Simulation summary

At the r2SCAN level, triclinic V7O13 in #2 shows a shear modulus of 97 GPa and a Young's modulus of 252 GPa.
According to band alignment in G0W0 (on r2SCAN's bands), the (10-10) hexagonal Al4SnC4 surface in #186 (remark: a learned potential puts a cut that couldn't be used 0.39 J/m² lower) has an ionisation energy by G0W0 at the most stable face of 5.34 eV and an electron affinity by G0W0 of 3.72 eV.